crystal & symmetry & experiment & method & calculated band gap [eV] \\
\hline
Cu₄TiTe₄ & No. 215 & - & DFT-HSE06 & 1.7 \\
Ti₃GeO₈ & No. 21 & - & DD-r2SCANH with spin-orbit coupling & 4.4 \\
HfZr₅C₅ & No. 8 & - & DFT-r2SCAN & 0.0 \\
InSiS₃ & No. 162 & - & DD-r2SCANH with spin-orbit coupling & 2.7 \\
Ca₃Pb₂Ga₂SiO₁₂ & No. 142 & - & DFT-HSE06 & 3.3 \\
YMgIr & Pnma & - & DFT-r2SCAN & 0.0 \\
Rb2Hg3Sn2S8 & P21/c & Rb2Hg3Sn2S8 (monoclinic): band gap = 2.4 eV & DFT-HSE06 & 2.7 \\
Ag₂MgGeTe₄ & No. 121 & - & TASK & 0.8 \\